When KCaBi in Pnma (no spin) is calculated with r2SCAN, the D_calc is 4.20 g/cm3 and the crystal binding energy relative to isolated atoms is 2.62 eV atom⁻¹.
When Co3Fe6Ga3O16 in Pm is calculated with r²SCAN+U, the net magnetization is 1.14 μ_B/atom.